First-principles data

LiBC in P63/mmc, +1% uniaxial strain along [1-100], other dimensions held by GGA-PBEsol → ⟨d_NN⟩ 1.840 Å, minimum first-shell coordination distance d_min of B 1.586 Å, longest B bond length in the first coordination shell 1.596 Å